Calculated properties

crystal	system	theory	remark	lg(k$_{f}$/s⁻¹) at 200 °C, site-normalised, unit coverages	lg(k$_{f}$/s⁻¹) at 300 °C, site-normalised, unit coverages	lg(k$_{f}$/s⁻¹) at 400 °C, site-normalised, unit coverages	log₁₀(k_−1/s⁻¹), reverse step, per site with θ = 1 for each reacting adsorbate, T = 300 °C
reaction Ru(dmbd)(CO)3* + O* → Ru(dmbd)(CO)2* + CO2* on Ru(10-11)	dmbd: 2,3-dimethylbutadiene	harmonic transition-state theory on optB88-vdW//rev-vdW-DF2	the same calculation in rev-vdW-DF2 missed its lab check on barriers; only an estimate, as no saddle converged	-2.8	0.1	2.1	6.7